Computed values

K2AgBiCl6 (potassium silver bismuth chloride) [Fm-3m]
functional: PBEsol
cell volume per atom: 29.7 Å3/atom